{"formula": "Sc3Nb3Bi2", "sg": "Amm2", "case": "at 2 GPa", "xc": "LDA", "DOS within ~0.2 eV of E_F [states/eV per atom]": 0.916}
{"formula": "ψ-Au₃In₂", "case": "under biaxial strain of +1.2% in the (0001) plane", "xc": "PBE", "DOS within ~0.2 eV of E_F [states/eV per atom]": 0.296, "total energy per atom referenced to zero strain [meV atom⁻¹]": 2.725, "mean in-plane normal stress in the tension-positive convention [GPa]": 1.672}
{"formula": "CuRu₃", "sg": "R3̄m, No. 166", "xc": "rSCAN", "DOS within ~0.2 eV of E_F [states/eV per atom]": 0.849}
{"formula": "LiFeP", "sg": "P4/nmm, No. 129", "case": "uniaxial strain ε = +3% along [110]", "xc": "TPSS", "DOS within ~0.2 eV of E_F [states/eV per atom]": 0.495}
{"formula": "ZrSiGe₂", "sg": "Amm2, No. 38", "xc": "PBEsol", "DOS within ~0.2 eV of E_F [states/eV per atom]": 0.454, "mean Fermi velocity ⟨v_F⟩ [10⁵ m/s]": 4.418}
{"formula": "TiCoGe", "sg": "P6̄2m, No. 189", "case": "under biaxial strain of -1.5% in the (0001) plane", "xc": "PBE", "remark": "doubtful: the average over energy may be far from the value at the Fermi level itself, and can even change the other way", "DOS within ~0.2 eV of E_F [states/eV per atom]": 0.765, "spin polarization near E_F [%]": 6.04}
{"formula": "K₂HgAs", "sg": "P6₃/mmc, No. 194", "case": "under biaxial strain of +1% in the (101̄0) plane", "xc": "PBEsol", "DOS within ~0.2 eV of E_F [states/eV per atom]": 0.677, "total energy per atom referenced to zero strain [meV atom⁻¹]": 0.216, "mean in-plane normal stress in the tension-positive convention [GPa]": 0.218}
{"formula": "LaIn₃", "sg": "Pm3̄m, No. 221", "xc": "r²SCAN+D3(BJ)", "remark": "doubtful: the k-mesh, or the interpolation on it, may be too coarse", "DOS within ~0.2 eV of E_F [states/eV per atom]": 0.497, "mean Fermi velocity ⟨v_F⟩ [10⁵ m/s]": 6.255}
{"formula": "ordered W₀.₅Mo₀.₅PAs", "sg": "Cm, No. 8", "xc": "PBEsol", "DOS within ~0.2 eV of E_F [states/eV per atom]": 0.185}
{"formula": "ReVS₂Se₂", "sg": "P3m1, No. 156", "case": "under 1.5 GPa", "xc": "LDA (VWN)", "DOS within ~0.2 eV of E_F [states/eV per atom]": 0.839}
{"formula": "Re₃B", "sg": "Cmcm, No. 63", "case": "under 5 GPa", "xc": "r2SCAN", "DOS within ~0.2 eV of E_F [states/eV per atom]": 0.526}
{"formula": "ordered W₀.₈Mo₀.₂N", "sg": "P6̄m2, No. 187", "case": "uniaxial strain ε = +1% along [0001]", "xc": "WC", "DOS within ~0.2 eV of E_F [states/eV per atom]": 0.536}